SnGe in P3m1 (+2.4% biaxial strain in the (0001) plane) was studied in PBEsol, where its density of states within about 0.2 eV of the Fermi level equals 0.106 states/eV per atom, its energy relative to the unstrained cell equals 10.06 meV/atom and its mean in-plane stress, positive in tension equals 2.428 GPa.
B$_2$FeNi in #26 (strained +2.25% in shear between [001] and [010]) was studied in PBE (remark: doubtful), where its density of states within about 0.2 eV of the Fermi level equals 0.216 states/eV per atom.
Within LDA, Bi$_2$GeSe$_2$Te$_2$ in #166 is found to have a density of states within about 0.2 eV of the Fermi level of 0.139 states/eV per atom.
Pt2Pd2GeSi3 in Pm (-4.5% biaxial strain in the (001) plane, other dimensions held) was studied in SCAN, where its density of states within about 0.2 eV of the Fermi level equals 0.238 states/eV per atom.
In experiments on W (Im-3m), the shear modulus is 160.6 GPa (bcc), the Young's modulus is 407 GPa (bcc, 293 K), the C11 is 522.39 GPa (cubic, single crystal, 297 K) and the C12 is 198 GPa (cubic, single crystal, 293 K). Within PBE, W in Im-3m is found to have a density of states within about 0.2 eV of the Fermi level of 0.448 states/eV per atom, a mean Fermi velocity of 7.999 10⁵ m/s, a shear modulus (Hill average) of 149.3 GPa, a Young's modulus (Hill average) of 385.0 GPa, an elastic constant C11 of 512.3 GPa and an elastic constant C12 of 201.6 GPa.
When unstrained Fe0.6Ni0.4 (alloy, Fm-3m) is measured, the ordered moment is 2.44 μB (polycrystal, for Fe, 298 K, disordered, neutron scattering). Within PBEsol, Fe3Ni2 in C2/m (-2.25% uniaxial strain along [001], other dimensions held) is found to have a density of states within about 0.2 eV of the Fermi level of 1.139 states/eV per atom, a spin polarisation near the Fermi level of -35.99 %, a largest spin moment on one atom of 2.439 μB and a uniaxial stress, positive in tension of -9.306 GPa.
hexagonal NbSi$_2$ (-3.6% (0001) biaxial strain) was studied in WC, where its density of states within about 0.2 eV of the Fermi level equals 0.439 states/eV per atom.
Hf$_3$N$_4$Ti in #65 (-1% (100) biaxial strain) was studied in r2SCAN, where its density of states within about 0.2 eV of the Fermi level equals 0.343 states/eV per atom, its energy relative to the unstrained cell equals 4.183 meV/atom and its mean in-plane stress, positive in tension equals -5.841 GPa.
C$_2$TaW in #166 (uniaxially strained by +3.6% along [0001], zero transverse strain) was studied in PBEsol, where its density of states within about 0.2 eV of the Fermi level equals 0.395 states/eV per atom and its mean Fermi velocity equals 7.360 10⁵ m/s.
C$_2$TaTi in #166 (uniaxial strain ∥ [1$\bar{1}$00]: +2.4%) was studied in r2SCAN, where its density of states within about 0.2 eV of the Fermi level equals 0.284 states/eV per atom and its mean Fermi velocity equals 6.922 10⁵ m/s.
As measured, unstrained Pt3Fe (Cu3Au type, Pm-3m) has an ordered moment of 3.3 μB (for Fe, atomically ordered, neutron diffraction). Pt3Fe in Pm-3m (on the lattice of Ni3Fe) was studied in LDA, where its density of states within about 0.2 eV of the Fermi level equals 1.373 states/eV per atom, its mean Fermi velocity equals 3.996 10⁵ m/s, its spin polarisation near the Fermi level equals 11.53 % and its largest spin moment on one atom equals 1.107 μB.
CoHfPt$_2$Si$_4$ in #6 was studied in PBEsol, where its density of states within about 0.2 eV of the Fermi level equals 0.369 states/eV per atom.
Within LDA, C$_3$Hf$_5$Sn$_2$ in #12 (P = 3 GPa) is found to have a density of states within about 0.2 eV of the Fermi level of 0.247 states/eV per atom.
Within r2SCAN, Al$_2$CoPt in #123 is found to have a density of states within about 0.2 eV of the Fermi level of 0.266 states/eV per atom, a mean Fermi velocity of 7.542 10⁵ m/s, a spin polarisation near the Fermi level of 20.37 % and a largest spin moment on one atom of 1.053 μB.
Co$_2$Sn$_2$Th in #129 (ferromagnetic (110) sheets with alternating magnetization) was studied in rVV10, where its density of states within about 0.2 eV of the Fermi level equals 0.889 states/eV per atom, its spin polarisation near the Fermi level equals 3.71 % and its largest spin moment on one atom equals 0.660 μB.
CoIrRuTa in #47 (uniaxially strained by +1.6% along [100], zero transverse strain) was studied in r2SCAN, where its density of states within about 0.2 eV of the Fermi level equals 0.803 states/eV per atom, its mean Fermi velocity equals 4.018 10⁵ m/s, its energy relative to the unstrained cell equals 4.410 meV/atom and its uniaxial stress, positive in tension equals 6.535 GPa.
Mo$_7$Ti in #12 (uniaxially strained by -3% along [001], zero transverse strain) was studied in PBEsol, where its density of states within about 0.2 eV of the Fermi level equals 0.504 states/eV per atom.
InNi$_2$Sb in #31 was studied in PBE, where its density of states within about 0.2 eV of the Fermi level equals 0.379 states/eV per atom.
Within r2SCAN, Zr2Si3CGe4 in R3m (remark: doubtful) is found to have a density of states within about 0.2 eV of the Fermi level of 0.453 states/eV per atom.
As$_4$CoCr$_3$ in #10 was studied in PBEsol, where its density of states within about 0.2 eV of the Fermi level equals 0.762 states/eV per atom, its spin polarisation near the Fermi level equals -0.32 % and its largest spin moment on one atom equals 2.363 μB.
Within r2SCAN, a two-dimensional structure of Cl$_2$YZr (ε$_{biax}$ = +1.2% in plane) is found to have a density of states within about 0.2 eV of the Fermi level of 0.755 states/eV per atom, an energy relative to the unstrained cell of 2.666 meV/atom and a mean in-plane stress, positive in tension of 1.299 N/m.
Al$_2$Y in #227 (+1.5% (001) biaxial strain) was studied in PBE, where its density of states within about 0.2 eV of the Fermi level equals 0.591 states/eV per atom.
Ge$_4$NbTi in #22 (-1.5% (001) biaxial strain) was studied in PBEsol, where its density of states within about 0.2 eV of the Fermi level equals 0.332 states/eV per atom, its energy relative to the unstrained cell equals 5.913 meV/atom and its mean in-plane stress, positive in tension equals -4.176 GPa.
Within PBEsol, Ti$_2$W$_5$ in #69 (uniaxial strain ∥ [001]: +0.75%) is found to have a density of states within about 0.2 eV of the Fermi level of 0.891 states/eV per atom, an energy relative to the unstrained cell of 0.687 meV/atom and a uniaxial stress, positive in tension of 2.047 GPa.
Within PBEsol, SiNbCN in R3m is found to have a density of states within about 0.2 eV of the Fermi level of 0.153 states/eV per atom and a mean Fermi velocity of 4.745 10⁵ m/s.
Mo$_2$NbW$_2$ in #69 was studied in PBEsol, where its density of states within about 0.2 eV of the Fermi level equals 0.488 states/eV per atom.
PtNiSi in I-4m2 (on the lattice of PtPdSi) was studied in PBEsol, where its density of states within about 0.2 eV of the Fermi level equals 0.558 states/eV per atom, its mean Fermi velocity equals 5.416 10⁵ m/s and its largest spin moment on one atom equals 0.000 μB.
Within PBE+D3(BJ), CuO$_4$Sn$_3$ in #99 (+1.6% (001) biaxial strain) is found to have a density of states within about 0.2 eV of the Fermi level of 0.231 states/eV per atom, an energy relative to the unstrained cell of 4.731 meV/atom and a mean in-plane stress, positive in tension of 2.906 GPa.
NiSe in #131 (uniaxially strained by +3% along [001], zero transverse strain) was studied in PBEsol (remark: doubtful: the average over energy may be far from the value at the Fermi level itself, and can even change the other way), where its density of states within about 0.2 eV of the Fermi level equals 0.708 states/eV per atom.
Ge$_3$Sn in #156 (strained +4.5% in shear between [1$\bar{1}$00] and [0001]) was studied in rev-vdW-DF2, where its density of states within about 0.2 eV of the Fermi level equals 0.101 states/eV per atom, its energy relative to the unstrained cell equals 4.452 meV/atom and its shear stress equals 1.164 GPa.
Within GFN1-xTB (tight binding), a sheet of Mo3Nb2VS12 (-1.5% biaxial strain in its plane) is found to have a density of states within about 0.2 eV of the Fermi level of 0.771 states/eV per atom, an energy relative to the unstrained cell of 3.575 meV/atom and a mean in-plane stress, positive in tension of -1.412 N/m.
AlAs$_2$Ga$_3$N$_2$ in #35 was studied in r2SCAN, where its density of states within about 0.2 eV of the Fermi level equals 0.096 states/eV per atom.